crystal  space group  case  method  remark  result
β-silicon nitride  -  C_i center, charge +1, spin 1/2, about C1 symmetry, nucleus: Si with 4 N at 1.71 to 1.91 Å, 2.76 Å from the atom with the most spin  DD-PBE0 on HSE06 geometries  -  spin-up minus spin-down electron count in the atom's Voronoi cell 0.022 electrons
the gas-phase ligand exchange Pt(MeCp)(CH3)3 + Zn(C2H5)2 → Pt(C2H5)(MeCp)(CH3)2 + Zn(C2H5)(CH3)  -  -  ωB97M-V//ωB97X-D3(BJ)  -  Eckart tunneling correction factor for the highest transition state at 100 °C 1; Eckart tunneling correction factor for the highest transition state at 200 °C 1; Eckart tunneling correction factor for the highest transition state at 300 °C 1; Eckart tunneling correction factor for the highest transition state at 400 °C 1
a-InGaZnO (In:Ga:Zn = 3:1:2)  -  O atom (neighbours Ga at 1.83 Å (which has 4 O), Ga at 2.02 Å (4 O), Zn at 2.12 Å (4 O), In at 2.14 Å (5 O); 1.69 Å from the defect) at an O vacancy (charge +2; the missing O was bonded to 1 In, 1 Ga and 2 Zn; nearest metals Ga at 1.9 Å, In at 2.4 Å, Zn at 2.4 Å, Zn at 2.9 Å and Zn at 3.0 Å)  r2SCAN with half a core hole  such values missed their lab check; a learned potential made the glass; includes a lasting rearrangement of the glass  O K-edge absorption onset shift relative to the same atom without the defect 0.52 eV; O K-edge NEXAFS centroid shift referenced to the same atom without the defect 0.43 eV
bare α-MoO3(010)  -  ligand transfer O* + Htfac → O-H* + tfac* (tfac = trifluoroacetylacetonate), which hands tfac to a top Mo atom (originally bonded to 6 O), 1.29 nm² cell  r2SCAN+rVV10  the slab may be too thin  d(O–Mo) of the new bond in the product 2.13 Å; d(H–O) of the new bond in the product 0.97 Å
hydroxylated monoclinic HfO2(001) with 7.6×10¹⁴ bridging OH/cm², after adsorbing 7.6×10¹⁴ HF/cm²  -  reaction HF(g) → HF(surface, split or whole), periodic surface cell, 1.05 nm² in area  r2SCAN+rVV10  not checked against measurements; a rebuilt layer, which a real surface needn't reach  mean reaction energy between zero coverage and this coverage -1.54 eV; mean energy of reaction for raising the coverage from 5.7 per nm² to this value -1.31 eV
gaseous GaCl2(NHMe2)  -  name: dichloro(dimethylamine)gallium  ωB97M-V//ωB97X-D3(BJ)  not checked against measurements  adiabatic IE 6.38 eV
A-lanthanum oxide  -  F_O-Al_La pair, lowest-energy configuration for each charge state  HSE06  not checked against measurements  change in defect formation energy at -1.5% volumetric strain under hydrostatic deformation, charge state +1, Fermi level at the VBM -33 meV; change in defect formation energy at +1.5% volumetric strain under hydrostatic deformation, charge state +1, Fermi level at the VBM 12 meV; formation enthalpy change of the defect in charge state +1 with -2% equibiaxial strain in the (001) plane, Fermi energy at the valence-band edge -445 meV; formation enthalpy change of the defect in charge state +1 with +2% equibiaxial strain in the (001) plane, Fermi energy at the valence-band edge 389 meV; ΔE_form (-1% strain, uniaxial stress ∥ [100], q = +1, EF at VBM, most stable orientation) -21 meV; ΔE_form (+1% strain, uniaxial stress ∥ [100], q = +1, EF at VBM, most stable orientation) 12 meV
YSi (yttrium monosilicide)  Cmcm  Si_i center, lowest-energy non-dumbbell interstitial found, in an open site  r2SCAN + dilute-defect thermodynamics  not checked against measurements; uses lower magnetic states in which it wasn't relaxed  effective formation energy at 300 °C in the stoichiometric crystal 3.18 eV; apparent activation energy of defect formation at 300 °C for a 0.2 at.% Si excess 1.81 eV; apparent activation energy of defect formation at 300 °C for a 0.2 at.% Y excess 5.26 eV
a-InGaZnO (In:Ga:Zn = 5:1:6)  -  In atom (with a share of the trapped electrons; neighbours O at 2.11, 2.14, 2.22 and 2.28 Å; nearest metal In at 3.09 Å; 3.44 Å from the defect) at interstitial H (charge -1; as a hydroxyl; nearest metals In at 2.5 Å, In at 2.6 Å, Zn at 2.6 Å, Zn at 2.7 Å and In at 2.9 Å)  HSE06 on r2SCAN geometries  such values missed their lab check, which had only other elements; a learned potential made the glass; it may ionize in a larger cell; metals trap two of the electrons, and in HSE06 such forms are almost never as stable as charge +1; includes a lasting rearrangement of the glass; the sign means little, as η is near 1  ¹¹⁵In quadrupolar coupling constant C_Q 175 MHz; ηQ 0.97
gaseous Ru(Me-amd)(CO)  -  name: carbonyl(N,N'-dimethylacetamidinato)ruthenium  PBE0-D3(BJ)//ωB97X-D3(BJ)  not checked against measurements  vertical IP 6.69 eV; adiabatic IE 6.42 eV; VEA 0.66 eV; adiabatic electron affinity Eea 0.95 eV; anion vertical detachment energy 1.42 eV
one Ta adatom on free-standing monolayer 1H-MoS2 with a pore made by emptying the three S columns around one ring  -  -  rev-vdW-DF2 on r2SCAN+rVV10 geometries  not checked against measurements; leaving the opening costs more  energy barrier for passing through the monolayer from the landing site 2.16 eV; ΔE‡ for passage through the sheet from the most stable site 2.11 eV
O vacancy with added N near the amorphous SiO2/amorphous InGaZnO4 interface  -  3.3 Å from interface 1 on the amorphous InGaZnO4 side  HSE06  one site in one model; includes a wider rearrangement of the stack; its depth differs with its charge; not checked against measurements  dissociation energy for release of a free N atom, defect charge q = +1 in both initial and final states 3.33 eV